Calculated properties

Q: What does HSE06 on r2SCAN geometries give for an In atom (bonded to 5 O; 2.78 Å from the defect) at an O vacancy (charge +2; the missing O was bonded to 2 In, 1 Ga and 1 Zn; nearest metals Ga at 2.1 Å, In at 2.4 Å, Zn at 2.6 Å, In at 2.8 Å and Zn at 3.2 Å) in am-InGaZnO4 (remark: such values missed their lab check, which had only other elements; a learned potential made the glass; includes a lasting rearrangement of the glass)?
A: The C_Q(¹¹⁵In) is 383 MHz.

Q: What does r2SCAN give for an In atom (bonded to 6 O; 3.27 Å from the defect) at interstitial H (charge -1; as a hydroxyl; nearest metals Zn at 2.5 Å, In at 2.7 Å, In at 2.7 Å, In at 2.9 Å and Ga at 3.1 Å) in amorphous mixed oxide of indium, gallium and zinc in the atomic proportions 4:2:3 (remark: such values missed their lab check, which had only other elements; a learned potential made the glass; it may ionize in a larger cell; metals trap two of the electrons, and in HSE06 such forms are almost never as stable as charge +1)?
A: The C_Q(¹¹⁵In) is -216 MHz and the quadrupole asymmetry parameter η is 0.66.

Q: What does r2SCAN give for an In atom (bonded to 6 O; 3.61 Å from the defect) at an O vacancy holding one H (charge -1; as H on metal; the missing O was bonded to 4 In; nearest metals In at 2.2 Å, In at 2.2 Å, In at 2.2 Å, In at 2.3 Å and In at 3.6 Å) in amorphous mixed oxide of indium, gallium and zinc in the atomic proportions 10:1:1 (remark: such values missed their lab check, which had only other elements; a learned potential made the glass; it may ionize in a larger cell; metals trap two of the electrons, and in HSE06 such forms are almost never as stable as charge +1; the sign means little, as η is near 1)?
A: The C_Q(¹¹⁵In) is 118 MHz and the quadrupole asymmetry parameter η is 0.93.

Q: What does HSE06 on r2SCAN geometries give for an In atom (bonded to 6 O at 2.07 to 2.36 Å) in amorphous In-Ga-Zn oxide (In:Ga:Zn = 3:1:1) (defect-free, quenched sample 2) (remark: such values missed their lab check, which had only other elements; a learned potential made the glass)?
A: The C_Q(¹¹⁵In) is 217 MHz.

Task: estimate the LAK on r2SCAN geometries result for an In atom (bonded to 5 O; 3.86 Å from the defect) at an O vacancy holding one H (charge -1; as H on metal; the missing O was bonded to 3 In; nearest metals In at 2.1 Å, In at 2.4 Å, In at 2.5 Å, In at 3.2 Å and In at 3.6 Å) in am-In2O3 (remark: such values missed their lab check, which had only other elements; a learned potential made the glass; it may ionize in a larger cell; metals trap two of the electrons, and in HSE06 such forms are almost never as stable as charge +1; includes a lasting rearrangement of the glass; the sign means little, as η is near 1).
Answer: C_Q(¹¹⁵In) -131 MHz

Q: What does LAK on r2SCAN geometries give for an In atom (bonded to 5 O and 1 H; to 6 O without the defect; 2.18 Å from the defect) at an O vacancy holding one H (charge +1; as H on metal; the missing O was bonded to 3 In and 1 Zn; nearest metals In at 1.9 Å, In at 2.2 Å, In at 2.3 Å, Ga at 3.5 Å and Zn at 3.5 Å) in amorphous In-Ga-Zn oxide (In:Ga:Zn = 2:1:1) (remark: such values missed their lab check, which had only other elements; a learned potential made the glass; includes a lasting rearrangement of the glass)?
A: The C_Q(¹¹⁵In) is 115 MHz.

Task: estimate the LAK on r2SCAN geometries result for an In atom (with a share of the trapped electrons; neighbours O at 2.10, 2.37 and 2.41 Å; nearest metal In at 3.01 Å; 1.69 Å from the defect) at an O vacancy (charge 0; the missing O was bonded to 3 In and 1 Zn; nearest metals In at 1.7 Å, In at 1.9 Å, Zn at 2.2 Å, In at 2.7 Å and In at 3.5 Å) in amorphous In-Ga-Zn oxide (In:Ga:Zn = 5:1:3) (remark: such values missed their lab check, which had only other elements; a learned potential made the glass).
Answer: C_Q(¹¹⁵In) -377 MHz and quadrupole asymmetry parameter η 0.38

Task: estimate the LAK on r2SCAN geometries result for an In atom (bonded to 6 O at 2.07 to 2.41 Å) in amorphous mixed oxide of indium, gallium and zinc in the atomic proportions 3:1:2 (melt-quench model no. 4, without defects) (remark: such values missed their lab check, which had only other elements; a learned potential made the glass).
Answer: C_Q(¹¹⁵In) 207 MHz